Simulation summary

monoclinic IrPtCo6Si4 (space group Pm, no. 6), biaxially strained by +1% in the (001) plane; LDA; density of electronic states g(E) within roughly 0.4 eV on either side of the Fermi level 0.920 states/eV per atom; spin polarization near the Fermi level -11.30 %; largest local magnetic moment (spin contribution) 0.465 μ_B
Nb3Ru5Cu4 (space group Pmmm); HSE06; density of electronic states g(E) within roughly 0.4 eV on either side of the Fermi level 0.494 states/eV per atom